{"formula": "methyl-terminated amorphous SiO2 with residual OH (2.8 Si-CH3 and 1.4 OH per nm²), a model of SiOCH", "case": "Si3H8 adsorbed, 1.45 nm² supercell, gas pressure 10 Pa", "xc": "transition-state theory on rev-vdW-DF2//r2SCAN+rVV10", "remark": "not checked against measurements; one patch of a glass that a learned potential made; the slab may have a lower form", "log10 of the equilibrium fractional coverage by the intact molecule, ignoring reactions (250 °C)": -8.7}